DFT results

Ti12SnBi3 (space group Pmmm); DFT-r2SCAN; total spin magnetization with SOC 10.59 μB per formula unit
ScHfCu4 (space group P4/mmm); DFT-r2SCAN; total spin magnetization with SOC 0.19 μB per formula unit